Calculations on Li4Pu3TiS8 in C2/m with DFT (r2SCAN) yield a magnetization of 0.58 T.
With DFT (r2SCAN), we obtain for intermetallic Sr2PtGa10 in I4/mmm an electric field gradient Vzz at Pt of 4.04 ×10²¹ V/m² and an asymmetry parameter of the electric field gradient at Pt of 0.00.
With r2SCAN+rVV10, we obtain for the 193Ir Mössbauer parameters of cesium iridium phosphide CsIrP in P4/nmm an Ir isomer shift relative to Ir metal of -0.40 mm/s, an iridium quadrupole splitting Δ of 1.01 mm/s, an electric field gradient Vzz at Ir of 6.56 ×10²¹ V/m² and an asymmetry parameter of the electric field gradient at Ir of 0.00.
Calculations on BiFeO6Sb in P312 with DFT (r2SCAN) yield a magnetic Curie temperature of 179 K, a magnetic transition temperature (MFA) of 271 K and a Weiss temperature θW of 271 K.